Relaxed structures from a DFT study of an In vacancy near the interface of Al2O3 on In-terminated InP(001)

They can include metastable forms and reference structures, such as a clean host or a free molecule. Learned potentials proposed many of the starting structures, and made any amorphous part.

A periodic cell (Al58H2In55O98P48, charge -1), relaxed in r2SCAN:
261
Lattice="11.8136 0 0 0 11.8136 0 0.3338 0.4991 31.6408" pbc="T T T"
In 6.458 5.719 0.003
In 0.508 0.142 0.073
In 8.988 3.055 0.137
O 7.891 10.859 0.104
In 2.761 3.313 0.217
In 11.507 6.3 0.157
In 6.065 0.051 0.421
In 8.927 9.24 0.899
In 2.94 9.093 1.008
P 4.52 4.764 1.538
P 7.414 1.789 1.693
P 10.289 4.652 1.685
P 1.547 1.725 1.818
P 1.358 7.412 1.837
P 7.318 7.497 1.756
P 10.647 10.79 1.851
P 4.555 10.651 2.036
In 5.9 3.29 3.137
In 8.971 0.321 3.198
In 11.827 3.211 3.184
In 3.069 6.079 3.215
In 8.853 6.104 3.244
In 0.051 9.121 3.307
In 2.978 0.344 3.386
In 5.984 9 3.364
P 4.548 1.793 4.733
P 10.375 1.788 4.742
P 1.554 4.63 4.682
P 7.388 4.653 4.728
P 10.367 7.593 4.701
P 7.512 10.582 4.672
P 4.428 7.593 4.773
P 1.556 10.57 4.783
In 6.012 0.24 6.164
In 11.852 0.263 6.197
In 3.016 3.198 6.222
In 8.893 3.222 6.228
In 0.084 6.141 6.161
In 5.953 6.137 6.228
In 8.937 9.1 6.198
In 3.01 9.109 6.268
P 1.54 1.714 7.678
P 7.449 1.708 7.684
P 4.485 4.668 7.698
P 10.408 4.695 7.66
P 1.521 7.615 7.685
P 7.441 7.639 7.668
P 4.523 10.599 7.668
P 10.395 10.58 7.671
In 3.022 0.236 9.166
In 8.933 0.241 9.172
In 5.977 3.192 9.17
In 11.876 3.208 9.158
In 3.007 6.144 9.167
In 8.94 6.175 9.153
In 5.97 9.11 9.165
In 11.86 9.103 9.167
P 4.502 1.716 10.627
P 10.409 1.722 10.617
P 1.527 4.694 10.628
P 7.474 4.685 10.611
P 4.504 7.609 10.621
P 1.519 10.586 10.624
P 7.446 10.578 10.633
P 10.4 7.63 10.655
In 6.007 0.278 12.13
In 2.969 3.166 12.105
In 8.992 3.243 12.128
In 6.007 6.146 12.121
In 2.958 9.047 12.071
In 8.919 9.11 12.137
In 11.904 0.301 12.165
In 11.847 6.112 12.182
P 4.512 4.645 13.528
P 4.458 10.546 13.458
P 7.505 1.762 13.563
P 1.446 1.868 13.621
P 1.527 7.622 13.622
P 7.493 7.589 13.624
P 10.342 10.633 13.572
P 10.492 4.58 13.663
In 2.964 0.267 14.885
In 5.98 3.192 15.045
In 11.734 9.075 15.049
In 5.955 9.156 15
In 2.996 6.028 15.052
In 8.992 0.369 15.166
In 9.045 6.07 15.162
P 1.488 4.418 16.308
P 4.688 1.408 16.381
P 1.37 10.756 16.358
P 7.236 10.795 16.438
P 4.539 7.585 16.454
P 10.511 1.81 16.553
P 7.474 4.569 16.61
P 10.488 7.544 16.658
In 2.865 9.125 17.483
In 8.798 9.136 17.521
In 3.009 2.791 17.577
In 6.334 6.421 17.89
In 11.993 0.48 18.146
In 8.89 2.881 18.132
In 1.517 5.761 18.366
O 1.46 7.8 18.36
In 6.005 0.292 18.477
O 7.27 8.099 18.572
O 1.491 1.989 18.812
O 4.345 3.279 19.139
O 7.715 1.342 19.154
O 2.526 10.05 19.339
H 9.402 3.965 19.381
O 8.544 10.222 19.373
O 3.289 5.944 19.688
O 4.246 0.628 19.759
Al 1.125 8.709 19.822
O 5.533 10.185 19.789
O 0.725 4.595 19.948
O 5.984 5.841 19.926
Al 7.063 9.271 19.89
Al 4.57 4.772 19.974
O 11.272 9.303 19.971
O 11.49 11.758 20.113
Al 1.092 2.889 20.259
Al 10.03 10.655 20.307
Al 3.849 10.776 20.287
Al 4.313 2.188 20.733
O 11.915 7.122 20.815
Al 7.903 1.402 20.949
O 11.368 2.462 21.014
O 6.188 2.162 21.122
O 2.325 8.326 21.125
Al 3.063 6.788 21.209
O 9.474 0.469 21.339
O 2.56 2.897 21.255
Al 0.417 5.548 21.387
O 7.114 8.224 21.373
Al 6.168 6.695 21.511
O 4.707 4.018 21.574
Al 10.901 8.4 21.561
O 8.468 3.049 21.718
O 9.503 9.634 21.682
Al 11.322 0.773 21.766
O 3.132 10.657 21.999
Al 10.204 3.265 22.12
Al 6.654 3.654 22.118
O 7.242 11.936 22.137
O 2.097 5.619 22.165
O 4.524 6.875 22.153
O 10.859 4.919 22.341
O 4.218 1.179 22.354
O 6.885 5.427 22.534
O 1.176 0.898 22.557
Al 3.029 4.042 22.604
O 9.791 7.417 22.634
Al 2.133 9.264 22.627
Al 8.389 8.597 22.691
O 0.312 9.148 22.674
Al 5.893 1.056 22.804
Al 8.901 11.499 22.997
Al 2.8 12.138 22.997
O 10.789 11.511 23.253
O 10.909 2.361 23.477
O 6.422 2.67 23.574
Al 10.187 6.025 23.616
O 1.558 3.715 23.773
O 2.84 8.093 23.797
Al 0.951 2.043 23.949
O 4.105 4.718 23.887
O 8.46 9.993 23.896
Al 3.76 6.537 23.993
O 7.543 7.705 24.029
Al 11.747 10.277 24.004
O 8.745 1.11 24.15
Al 7.168 6.011 24.234
O 1.761 10.344 24.274
O 8.881 5.197 24.438
O 2.731 1.227 24.548
O 6.071 0.428 24.586
O 11.657 6.357 24.579
Al 7.249 1.734 24.796
Al 1.116 5.093 24.865
O 5.258 6.832 24.87
Al 10.216 1.631 25.082
Al 2.356 8.967 25.262
Al 8.113 8.954 25.305
O 12.003 1.41 25.41
Al 4.995 4.519 25.39
O 6.73 4.757 25.413
O 2.553 5.94 25.39
O 10.95 9.57 25.41
O 6.304 9.56 25.599
O 9.391 7.597 25.763
Al 8.455 4.127 25.893
Al 11.31 7.766 25.866
O 10.139 3.31 25.992
Al 3.644 1.375 26.056
O 4.574 2.937 26.14
Al 5.361 8.153 26.056
Al 6.03 11.24 26.053
O 7.75 2.497 26.248
O 1.194 8.305 26.388
O 3.684 8.732 26.38
O 9.676 0.463 26.488
O 0.985 4.271 26.453
O 4.518 11.796 26.75
O 8.539 9.723 26.911
Al 10.217 10.519 26.882
Al 0.712 0.964 26.989
O 4.46 5.303 27.008
Al 2.576 5.07 27.138
Al 11.36 3.577 27.243
O 11.052 6.525 27.189
Al 9.287 6.641 27.238
O 12.025 11.164 27.239
O 2.351 1.426 27.309
O 6.522 7.448 27.252
O 8.6 5.047 27.437
O 6.891 12.079 27.407
Al 8.378 1.287 27.586
Al 2.557 8.067 27.755
Al 4.777 3.625 27.897
O 11.508 1.983 28.048
O 1.89 6.406 28.11
Al 5.518 6.312 28.266
Al 7.622 8.854 28.263
O 3.033 3.777 28.37
O 10.775 9.42 28.418
Al 12.046 6.122 28.55
Al 5.349 12.145 28.532
O 4.853 2.055 28.633
O 6.122 4.613 28.648
O 4.116 7.522 28.553
O 6.053 9.679 28.634
O 8.811 7.469 28.665
O 8.531 2.673 28.762
O 11.632 4.42 28.823
Al 0.378 10.354 28.77
Al 3.034 1.903 28.938
Al 7.854 4.253 28.906
O 1.967 9.507 28.861
O 9.19 12.12 29.033
O 3.652 11.929 29.339
Al 10.642 1.21 29.419
Al 5.14 8.542 29.573
Al 9.986 8.396 29.677
O 11.443 7.104 29.8
O 8.447 9.538 29.774
O 6.098 7.085 29.927
O 11.776 11.7 29.9
Al 2.991 10.488 29.976
Al 8.022 11.209 29.992
O 6.42 12.02 30.015
O 1.72 2.146 30.149
Al 0.552 3.49 30.171
O 8.113 4.841 30.607
O 10.899 2.475 30.725
O 4.143 9.36 30.718
H 4.283 3.001 30.867
O 1.273 4.74 31.185
O 10.373 8.453 31.426
O 2.096 10.832 31.441

A periodic cell (Al58H2In55O98P48, net moment 1 μB), relaxed in r2SCAN:
261
Lattice="11.8136 0 0 0 11.8136 0 0.3338 0.4991 31.6408" pbc="T T T"
In 6.44 5.686 0.006
In 0.49 0.122 0.07
O 7.883 10.832 0.095
In 8.972 3.029 0.157
In 2.74 3.277 0.225
In 11.492 6.262 0.165
In 6.051 0.008 0.419
In 8.896 9.198 0.896
In 2.915 9.059 0.995
P 4.506 4.712 1.557
P 7.401 1.737 1.71
P 10.277 4.611 1.709
P 1.528 1.68 1.829
P 1.347 7.37 1.848
P 7.298 7.45 1.778
P 10.628 10.734 1.862
P 4.543 10.597 2.043
In 8.946 0.25 3.219
In 11.796 3.145 3.211
In 5.876 3.224 3.159
In 3.043 6.019 3.236
In 8.824 6.044 3.268
In 11.834 9.057 3.326
In 2.953 0.276 3.396
In 5.952 8.938 3.389
P 1.53 4.555 4.715
P 10.345 7.519 4.736
P 7.487 10.508 4.714
P 4.521 1.718 4.762
P 10.35 1.706 4.777
P 7.363 4.582 4.761
P 4.406 7.519 4.81
P 1.535 10.495 4.81
In 5.968 0.153 6.202
In 11.819 0.168 6.23
In 11.863 6.051 6.196
In 8.903 9.009 6.237
In 2.98 3.105 6.256
In 8.852 3.129 6.259
In 5.92 6.05 6.269
In 2.974 9.022 6.304
P 1.512 1.603 7.73
P 7.403 1.621 7.737
P 4.443 4.576 7.747
P 10.376 4.589 7.706
P 1.492 7.515 7.734
P 7.416 7.539 7.726
P 4.487 10.503 7.725
P 10.381 10.467 7.727
In 5.911 3.089 9.225
In 11.843 3.096 9.19
In 2.963 6.039 9.223
In 8.907 6.056 9.2
In 5.925 8.997 9.213
In 11.83 8.975 9.234
In 2.967 11.918 9.231
In 8.888 11.937 9.186
P 4.405 1.626 10.701
P 10.387 1.583 10.656
P 1.472 4.579 10.703
P 7.415 4.588 10.675
P 4.459 7.494 10.696
P 10.405 7.456 10.743
P 1.505 10.413 10.739
P 7.425 10.456 10.677
In 8.914 3.086 12.093
In 8.884 8.943 12.139
In 5.923 11.948 12.111
In 2.918 3.102 12.201
In 5.934 6.035 12.201
In 2.925 8.845 12.229
In 11.833 11.925 12.188
In 11.864 5.988 12.309
P 7.427 1.645 13.537
P 4.409 10.452 13.52
P 10.347 10.397 13.635
P 1.31 1.734 13.713
P 4.426 4.564 13.653
P 7.48 7.473 13.683
P 10.412 4.369 13.764
P 1.579 7.328 13.893
In 3.001 12.042 14.922
In 5.929 3.059 15.041
In 5.964 9.089 14.967
In 8.917 12.02 14.999
P 11.743 3.06 15.08
In 11.84 8.945 15.136
In 8.902 5.89 15.165
In 2.973 5.641 15.524
P 10.455 1.718 16.398
P 1.407 10.702 16.405
P 7.235 10.77 16.438
P 4.542 1.503 16.484
P 4.594 7.507 16.46
P 7.344 4.518 16.664
P 10.413 7.393 16.709
In 3.03 3.324 17.451
In 2.969 9.052 17.459
In 8.788 9.151 17.519
In 6.325 6.465 17.984
In 0.371 0.592 18.078
In 8.88 2.995 18.061
In 6.024 0.421 18.431
O 1.423 7.964 18.421
O 1.457 2.323 18.556
O 7.33 8.125 18.636
In 11.825 6.474 18.656
O 7.821 1.431 19.086
O 4.395 3.385 19.084
H 9.8 4.045 19.101
O 2.72 10.153 19.298
O 8.646 10.274 19.334
O 3.428 6.074 19.643
O 4.29 0.713 19.74
O 0.644 4.788 19.82
Al 1.325 9.099 19.761
O 5.651 10.297 19.811
Al 7.152 9.346 19.924
Al 4.599 4.862 19.966
O 6.103 5.827 19.985
O 11.541 11.903 20.002
Al 1.087 3.082 20.099
O 11.43 9.425 20.055
Al 10.106 10.75 20.295
Al 3.994 10.875 20.314
Al 4.332 2.286 20.668
O 11.563 7.01 20.711
Al 7.959 1.473 20.902
O 11.42 2.583 20.943
O 6.235 2.224 21.052
O 2.533 3.014 21.132
Al 3.07 6.853 21.118
O 2.206 8.353 21.114
O 9.541 0.525 21.295
Al 0.397 5.56 21.41
O 7.131 8.283 21.392
O 4.712 4.038 21.549
Al 6.176 6.755 21.538
O 8.517 3.121 21.636
Al 10.911 8.457 21.57
O 9.514 9.665 21.625
Al 11.375 0.897 21.76
O 3.176 10.675 21.982
Al 10.237 3.315 22.093
Al 6.667 3.718 22.075
O 2.071 5.689 22.09
O 4.51 6.951 22.134
O 7.295 11.997 22.074
O 4.242 1.242 22.295
O 10.871 4.947 22.401
O 1.236 0.948 22.505
Al 3.025 4.105 22.544
O 6.878 5.474 22.553
Al 2.14 9.291 22.641
Al 5.928 1.109 22.74
O 9.815 7.483 22.679
Al 8.409 8.635 22.698
O 0.32 9.107 22.717
Al 2.846 0.367 22.96
Al 8.945 11.535 22.961
O 10.839 11.512 23.182
O 10.954 2.316 23.378
O 6.473 2.702 23.514
O 1.57 3.758 23.726
Al 10.185 6.085 23.661
O 4.104 4.768 23.841
O 2.859 8.133 23.795
Al 1.012 2.065 23.928
O 8.493 10.038 23.875
Al 3.783 6.586 23.968
O 7.557 7.746 24.032
Al 11.757 10.29 24.002
O 8.785 1.145 24.101
Al 7.157 6.054 24.254
O 1.774 10.375 24.252
O 8.874 5.235 24.445
O 6.1 0.455 24.525
O 2.755 1.267 24.511
O 11.682 6.392 24.583
Al 7.279 1.759 24.748
Al 1.136 5.123 24.856
O 5.282 6.86 24.856
Al 10.242 1.652 25.056
Al 2.377 9.006 25.263
Al 8.138 8.991 25.298
O 12.027 1.432 25.374
Al 4.983 4.558 25.364
O 6.723 4.77 25.403
O 2.575 5.966 25.373
O 10.961 9.601 25.411
O 6.325 9.593 25.583
O 9.419 7.615 25.747
O 10.164 3.333 25.936
Al 8.457 4.145 25.877
Al 11.336 7.797 25.872
Al 3.649 1.409 26.038
Al 6.038 11.277 26.007
O 4.569 2.971 26.105
Al 5.384 8.185 26.054
O 7.77 2.506 26.208
O 1.003 4.285 26.43
O 1.216 8.339 26.383
O 3.707 8.761 26.372
O 9.691 0.481 26.451
O 4.524 11.822 26.702
O 8.56 9.739 26.906
Al 10.232 10.541 26.886
Al 0.716 0.988 26.971
O 4.471 5.327 26.994
Al 2.592 5.09 27.13
Al 11.367 3.603 27.22
O 11.075 6.545 27.184
Al 9.309 6.652 27.223
O 6.544 7.462 27.237
O 12.031 11.19 27.236
O 2.355 1.448 27.286
O 8.627 5.052 27.424
O 6.894 12.096 27.373
Al 8.387 1.292 27.555
Al 2.579 8.089 27.75
Al 4.79 3.644 27.871
O 11.501 2.003 28.019
O 1.906 6.427 28.096
Al 5.537 6.325 28.254
Al 7.646 8.86 28.258
O 3.049 3.795 28.354
O 10.799 9.425 28.413
Al 12.067 6.138 28.547
O 4.139 7.541 28.539
Al 5.364 12.163 28.511
O 4.861 2.069 28.595
O 6.143 4.622 28.621
O 6.081 9.681 28.639
O 8.553 2.675 28.724
O 8.831 7.473 28.652
O 11.648 4.434 28.804
O 1.987 9.528 28.848
Al 0.395 10.371 28.764
Al 3.042 1.923 28.923
Al 7.871 4.253 28.894
O 9.194 12.116 28.999
O 3.668 11.942 29.317
Al 10.635 1.226 29.395
Al 5.161 8.546 29.576
Al 10.006 8.394 29.674
O 11.474 7.116 29.804
O 8.474 9.541 29.764
O 6.107 7.079 29.927
O 11.771 11.715 29.89
Al 3.012 10.502 29.968
Al 8.031 11.209 29.978
O 6.434 12.035 29.997
O 1.718 2.154 30.129
Al 0.543 3.491 30.162
O 8.107 4.812 30.609
O 10.886 2.481 30.709
O 4.156 9.367 30.714
H 4.261 2.974 30.862
O 1.258 4.729 31.194
O 10.343 8.403 31.435
O 2.1 10.829 31.427

A periodic cell (Al58H2In55O98P48, net moment 1 μB), relaxed in r2SCAN:
261
Lattice="11.8136 0 0 0 11.8136 0 0.3338 0.4991 31.6408" pbc="T T T"
In 0.514 0.132 0.068
In 8.987 3.056 0.132
O 7.901 10.859 0.109
In 2.765 3.308 0.208
In 11.52 6.291 0.153
In 6.069 0.046 0.423
In 8.931 9.229 0.892
In 2.94 9.081 0.992
P 4.529 4.751 1.513
P 7.419 1.783 1.679
P 10.297 4.642 1.672
P 7.324 7.483 1.738
P 1.559 1.712 1.803
P 1.367 7.397 1.823
P 10.659 10.777 1.831
P 4.557 10.634 2.018
In 5.904 3.28 3.114
In 8.98 0.308 3.161
In 11.832 3.193 3.159
In 3.08 6.062 3.185
In 8.86 6.09 3.223
In 5.99 8.985 3.339
In 0.059 9.106 3.282
In 2.987 0.328 3.367
P 1.568 4.608 4.644
P 7.531 10.563 4.633
P 4.563 1.776 4.708
P 10.383 1.762 4.708
P 7.398 4.632 4.702
P 4.44 7.57 4.74
P 10.381 7.574 4.674
P 1.567 10.548 4.758
In 6.037 0.22 6.118
In 0.105 6.118 6.114
In 11.858 0.242 6.155
In 3.025 3.18 6.181
In 8.9 3.188 6.185
In 5.962 6.115 6.189
In 3.022 9.08 6.228
In 8.951 9.084 6.157
P 1.546 1.694 7.63
P 10.434 4.652 7.598
P 1.547 7.575 7.648
P 7.455 7.618 7.618
P 4.553 10.568 7.607
P 10.418 10.551 7.639
P 7.46 1.684 7.657
P 4.49 4.65 7.66
In 3.051 0.213 9.067
In 8.953 0.211 9.121
In 5.972 3.17 9.118
In 11.898 3.193 9.11
In 3.023 6.111 9.143
In 8.965 6.135 9.052
In 5.974 9.071 9.109
In 11.89 9.067 9.11
P 7.471 4.695 10.529
P 1.608 10.524 10.535
P 4.461 1.718 10.563
P 10.447 1.684 10.57
P 1.554 4.651 10.615
P 10.45 7.539 10.566
P 4.524 7.577 10.599
P 7.458 10.535 10.573
In 5.941 0.224 11.976
In 0.247 0.281 12.016
In 8.998 3.253 11.974
In 8.922 8.983 11.976
In 2.957 3.119 12.121
In 6.025 6.124 12.088
In 11.914 6.101 12.145
In 2.999 9.011 12.057
P 10.513 10.452 13.288
P 7.4 1.809 13.364
P 4.55 4.61 13.511
P 4.481 10.547 13.452
P 1.397 1.841 13.64
P 10.424 4.615 13.566
P 1.556 7.613 13.641
P 7.536 7.563 13.604
In 9.089 0.332 14.404
In 2.966 0.263 14.847
In 6.085 9.232 14.919
In 3.1 6.056 15.025
In 5.974 3.153 15.061
In 11.688 9.015 15.067
In 9.051 6.058 15.165
P 1.613 4.402 16.281
P 4.702 1.347 16.39
P 1.358 10.721 16.356
P 4.656 7.655 16.457
P 7.514 4.493 16.627
P 7.403 10.842 16.618
P 10.531 7.454 16.7
P 9.332 12.034 16.822
In 2.884 9.09 17.506
In 3.07 2.774 17.566
In 8.898 9.066 17.614
In 8.791 2.51 17.869
In 6.392 6.393 17.913
In 1.596 5.69 18.322
O 1.467 7.757 18.381
In 5.971 12.099 18.489
O 7.317 8.059 18.639
H 10.144 3.221 18.669
In 1.075 11.697 18.71
O 1.546 1.912 18.834
O 7.619 1.361 19.225
O 4.362 3.289 19.155
O 2.667 10.325 19.234
O 8.552 10.212 19.434
O 3.309 5.96 19.677
O 4.291 0.672 19.811
O 5.566 10.187 19.835
O 0.735 4.588 19.929
O 6.005 5.833 19.945
Al 0.83 8.322 19.879
Al 7.086 9.264 19.922
Al 4.583 4.782 19.984
O 11.161 9.237 19.964
Al 1.093 2.869 20.244
O 11.594 11.666 20.312
Al 10.018 10.692 20.363
Al 3.956 10.828 20.357
Al 4.322 2.221 20.778
O 11.788 7.067 20.86
Al 7.894 1.422 20.988
O 11.383 2.464 21.019
O 2.241 8.338 21.011
O 6.181 2.188 21.19
Al 3.062 6.819 21.19
O 9.487 0.487 21.34
O 2.553 2.903 21.26
Al 0.409 5.49 21.402
O 7.105 8.236 21.413
Al 6.165 6.705 21.525
O 4.688 4.038 21.589
Al 10.801 8.418 21.641
O 8.479 3.085 21.685
O 9.476 9.679 21.754
Al 11.327 0.813 21.883
O 3.147 10.635 21.996
Al 10.209 3.257 22.123
O 2.084 5.641 22.132
O 4.513 6.911 22.132
Al 6.658 3.678 22.156
O 7.244 11.953 22.163
O 4.212 1.158 22.389
O 10.841 4.912 22.357
O 1.203 0.896 22.601
Al 3.017 4.062 22.602
O 6.866 5.446 22.562
Al 2.096 9.262 22.564
O 9.73 7.418 22.667
Al 8.337 8.62 22.749
O 0.279 9.141 22.669
Al 5.892 1.076 22.84
Al 8.889 11.499 23.027
Al 2.804 12.097 23.055
O 10.772 11.515 23.307
O 10.924 2.306 23.442
O 6.431 2.694 23.612
Al 10.161 6.024 23.639
O 2.798 8.087 23.735
O 1.547 3.738 23.766
O 4.091 4.732 23.89
O 8.43 10.012 23.943
Al 1.004 2.046 23.988
Al 3.744 6.548 24.008
Al 11.743 10.278 24.019
O 7.521 7.72 24.074
O 8.741 1.136 24.15
O 1.767 10.359 24.229
Al 7.134 6.031 24.271
O 8.855 5.2 24.447
O 6.07 0.439 24.606
O 2.735 1.231 24.582
O 11.644 6.363 24.571
Al 7.249 1.741 24.83
Al 1.106 5.109 24.878
O 5.25 6.853 24.86
Al 10.222 1.624 25.086
Al 2.349 8.964 25.219
Al 8.101 8.958 25.349
O 12.011 1.437 25.427
Al 4.988 4.497 25.39
O 6.715 4.763 25.434
O 2.541 5.966 25.383
O 10.945 9.569 25.414
O 6.3 9.57 25.62
O 9.391 7.599 25.773
Al 8.452 4.131 25.901
Al 11.304 7.772 25.873
O 10.146 3.319 25.967
Al 3.647 1.37 26.093
O 4.575 2.926 26.143
Al 5.359 8.162 26.066
Al 6.03 11.244 26.071
O 7.755 2.508 26.273
O 3.675 8.744 26.333
O 1.193 8.313 26.356
O 9.675 0.464 26.481
O 0.992 4.274 26.453
O 4.516 11.786 26.769
O 8.544 9.728 26.936
Al 10.218 10.524 26.895
Al 0.711 0.972 27.009
O 4.455 5.298 26.994
Al 2.58 5.074 27.148
Al 11.357 3.582 27.239
O 11.06 6.524 27.186
Al 9.293 6.64 27.248
O 6.543 7.441 27.233
O 12.023 11.168 27.23
O 2.35 1.426 27.333
O 8.615 5.043 27.442
O 6.893 12.089 27.41
Al 8.384 1.286 27.599
Al 2.558 8.081 27.724
Al 4.78 3.625 27.9
O 11.493 1.99 28.046
O 1.894 6.421 28.098
Al 5.532 6.309 28.246
Al 7.635 8.851 28.285
O 3.04 3.784 28.376
O 10.785 9.418 28.416
Al 12.055 6.124 28.55
O 4.133 7.538 28.495
Al 5.356 12.147 28.547
O 4.857 2.055 28.63
O 6.132 4.61 28.63
O 6.065 9.674 28.634
O 8.82 7.466 28.676
O 8.55 2.669 28.774
O 11.639 4.424 28.817
O 1.976 9.515 28.832
Al 0.384 10.36 28.765
Al 7.861 4.247 28.908
Al 3.042 1.906 28.96
O 9.196 12.111 29.027
Al 10.637 1.218 29.424
O 3.663 11.934 29.357
Al 5.139 8.535 29.556
Al 10.003 8.393 29.684
O 11.455 7.107 29.796
O 8.46 9.535 29.788
O 6.089 7.075 29.907
O 11.78 11.707 29.887
Al 2.994 10.483 29.966
Al 8.034 11.206 30.001
O 6.433 12.018 30.016
O 1.714 2.147 30.148
Al 0.55 3.492 30.173
O 8.113 4.841 30.601
O 10.899 2.48 30.725
O 4.136 9.342 30.699
H 4.269 2.98 30.845
O 1.279 4.745 31.176
O 10.389 8.446 31.429
O 2.087 10.812 31.424
In 6.793 6.217 31.63
